{"compound": "monoclinic HfO2(-111) hydroxylated to 2.3 bridged and 2.3 terminal OH groups/nm²", "system": "O atom (in C5CrO5; bonded to C, and to Hf of the surface; one of 2 alike) of the adsorbed product of the step Cr(CO)6 → Cr(CO)5* + CO, adsorbed at a surface density of 0.76 × 10¹⁴ per cm²", "method": "HSE06 ΔSCF on r2SCAN+rVV10 geometries", "remark": "not checked against measurements; the product may have lower forms; less sure, as electrons probably drifted into a level that the hole pulls down", "O 1s BE shift (reference: O attached to C in Cr(CO)6 vapor) [eV]": -1.36}